Calculated properties

Y3PdO in Pnma / r2SCAN meta-GGA / enthalpy of formation -1.7 eV per atom
Ca2Pt3Sb4 in I4/mmm, No. 139 / r2SCAN meta-GGA / enthalpy of formation -0.8 eV per atom